BiFeO3 (space group Pcca) by r2SCAN+U => ΔHf -1.5 eV/atom
Sr₂Be₂SbAs₃ (space group Imm2, #44) by PBE => ΔHf -0.6 eV/atom